Within r2SCAN+rVV10, SrTiO3 (perovskite, 8 f.u. cell, 6 Ca in place of Sr, 6 Zr in place of Ti) (one quasi-random cell, stress-free) (remark: not checked against measurements; the perovskite cell's tilts and polarity may come from its cation order) is found to have a relative energy ΔE referenced to 0.25 perovskite SrTiO3 and 0.75 perovskite CaZrO3 of 110.1 meV per formula unit.